First-principles data

| Crystal | Symmetry | System | Theory | Remark | Result |
|---|---|---|---|---|---|
| Ba3LaO4 | C2/m | - | DFT-PBEsol | - | ΔE_f -2.7 eV atom⁻¹ |
| Ca3Ir2B | C2/c, monoclinic | - | DFT-r2SCAN | - | cell parameter a 9.291 Å; b-axis length 8.399 Å; lattice parameter c 6.920 Å; volumetric mass density 6.516 g/cm^3; average nearest-neighbor distance 2.360 Å; β angle of the conventional unit cell 103.3 deg |
| Sn2GeSi | P2_1/m, monoclinic | - | TASK | - | calculated min. direct gap 0.461 eV |
| Pt2Cu3Al2 | R3m | (11-20) surface, 6.9 Å film | DFT (LDA) | doubtful: it includes the strain energy of another functional's geometry | surface energy σ 2.1 J/m2 |